Simulation summary

Formula  Symmetry  System  Method  Result
orthorhombic Pd2B  Pnnm  uniaxial strain ε = +2% along [001]  HSE06  min. optical phonon freq. at Γ (imag. as negative) 86.78 1/cm
tetragonal ordered Ge0.25Si0.75C  P-4m2  -  PBEsol  min. optical phonon freq. at Γ (imag. as negative) 205.7 1/cm; one-third of the trace of the high-frequency dielectric tensor 7.307; directionally averaged long-wavelength refractive index 2.703
tetragonal Ti2Ge  I4/mcm  same cell size and shape as Hf2Ge  r2SCAN  min. optical phonon freq. at Γ (imag. as negative) 84.75 1/cm
tetragonal Ti2NbBi  P4/mmm  -  PBEsol  min. optical phonon freq. at Γ (imag. as negative) 117.5 1/cm
orthorhombic ZrAg5  Cmmm  -  EAM (force field)  min. optical phonon freq. at Γ (imag. as negative) 95.17 1/cm
monoclinic K2LuAlO4  P2/m  -  PBEsol  min. optical phonon freq. at Γ (imag. as negative) 96.35 1/cm; one-third of the trace of the high-frequency dielectric tensor 3.599; directionally averaged long-wavelength refractive index 1.897
HfSnS4  C2/c  -  rev-vdW-DF2  min. optical phonon freq. at Γ (imag. as negative) 35.69 1/cm
monoclinic AgCuC2  C2/m  -  r2SCAN  min. optical phonon freq. at Γ (imag. as negative) 111.2 1/cm
orthorhombic SrS2  Immm  -  MACE-MPA-0 (machine-learned potential)  min. optical phonon freq. at Γ (imag. as negative) 107.0 1/cm
B2NP  R3m  +4.5% biaxial strain in the (10-10) plane  PBEsol  min. optical phonon freq. at Γ (imag. as negative) 295.9 1/cm
MgPb2SnS4  C2/m  at 3 GPa  MACE-MPA-0 (machine-learned potential)  min. optical phonon freq. at Γ (imag. as negative) 47.96 1/cm
hexagonal CdSnSSe  P-6m2  same cell size and shape as CdPbSSe  PET-MAD-S 1.6 (machine-learned potential)  min. optical phonon freq. at Γ (imag. as negative) -27.45 1/cm
rhombohedral ordered PbGe0.5Sn0.5  R-3m  -  PET-MAD-S 1.6 (machine-learned potential)  min. optical phonon freq. at Γ (imag. as negative) 17.63 1/cm
triclinic Hf2TiSe3S3  P1  under 1.5 GPa pressure  PET-OMAD-S+D3(BJ) (machine-learned potential)  min. optical phonon freq. at Γ (imag. as negative) 68.08 1/cm
monoclinic PbCd2SeTe2  Cm  uniaxial strain ε = +1.5% along [010]  PBEsol  min. optical phonon freq. at Γ (imag. as negative) 21.72 1/cm; one-third of the trace of the high-frequency dielectric tensor 8.672; directionally averaged long-wavelength refractive index 2.945
trigonal Cd2Mg2SSe3  P3m1  -  r2SCAN  min. optical phonon freq. at Γ (imag. as negative) 31.52 1/cm
B2 NiMn  Pm-3m  uniaxial strain ε = -0.8% along [110]  PET-OMat-S (machine-learned potential)  min. optical phonon freq. at Γ (imag. as negative) 240.4 1/cm
B1 CdS  -  uniaxial strain ε = +1.5% along [001]  PBEsol  min. optical phonon freq. at Γ (imag. as negative) 108.1 1/cm
tetragonal Sc2Zr2CoNiZn2  I4mm  under 8 GPa pressure  PET-OMat-S (machine-learned potential)  min. optical phonon freq. at Γ (imag. as negative) 95.41 1/cm
tetragonal Mo2Ag2Cu  I4mm  under 4 GPa pressure  r2SCAN  min. optical phonon freq. at Γ (imag. as negative) 82.58 1/cm
rhombohedral Ca3SiO5  R3m  (10-10) biaxial strain, ε = -1.2%  PBEsol  min. optical phonon freq. at Γ (imag. as negative) 62.60 1/cm
tetragonal V2Sn  I4/mmm  -  PET-OMat-S (machine-learned potential)  min. optical phonon freq. at Γ (imag. as negative) 174.7 1/cm
cubic ZnNi2Ga  Fm-3m  -  AM05  min. optical phonon freq. at Γ (imag. as negative) 174.2 1/cm
orthorhombic YWO4  Cmmm  (001) biaxial strain, ε = -3%  PET-OMAD-S (machine-learned potential)  min. optical phonon freq. at Γ (imag. as negative) -65.03 1/cm
TiSiC2  R3m  -  PET-OMat-S (machine-learned potential)  min. optical phonon freq. at Γ (imag. as negative) 152.1 1/cm; lattice thermal conductivity at 300 K, averaged over x, y and z 86.04 W/m·K; phonon thermal conductivity κph in the plane normal to c at 300 K 101.8 W/m·K; lattice thermal conductivity in the c direction at 300 K 54.40 W/m·K; mean phonon thermal conductivity κph at 300 K, excluding phonon-isotope scattering 93.31 W/m·K
PdAlO2  R-3m  -  SevenNet-0 (machine-learned potential)  min. optical phonon freq. at Γ (imag. as negative) 110.2 1/cm
In2Te3  I41md  -  LDA  min. optical phonon freq. at Γ (imag. as negative) 22.23 1/cm
tetragonal Ga4Pb  I4/m  same cell size and shape as Al4Pb  HSE06  min. optical phonon freq. at Γ (imag. as negative) 57.04 1/cm
tetragonal AgScGeS4  I-4  -  HSE06  min. optical phonon freq. at Γ (imag. as negative) 50.73 1/cm
cubic Au6SnSb  Fm-3m  -  PET-OMat-S (machine-learned potential)  min. optical phonon freq. at Γ (imag. as negative) 31.65 1/cm
orthorhombic Ni3PtAl4  Pmmm  same cell size and shape as Ru3PtAl4  HSE06  min. optical phonon freq. at Γ (imag. as negative) 32.58 1/cm
tetragonal Au5Cu4  I4/mmm  -  r2SCAN  min. optical phonon freq. at Γ (imag. as negative) 41.96 1/cm